DFT-PBEsol gives AlPd3WMo2Ge2 in Pm a calculated energy band gap of 0.0 eV.